Calculated properties

According to MACE-MPA-0 (machine-learned potential), AgCuH2O2 (P-4m2) (remark: without LO-TO splitting) has an ω_max(Γ) of 3484 1/cm.